Simulation summary

At the r2SCAN+D3(BJ)+SOC level, the (100) surface of SrMgPt2Sn [I-4m2] (4.3 Å film) shows a work function of 3.15 eV.
According to hybrid DFT (HSE06), a neutral Au vacancy (10-fold site) in Ca3Au8Sn3 [P-1] (28-atom cell) has a density of states within about 0.4 eV of the Fermi level of 0.324 states/eV per atom.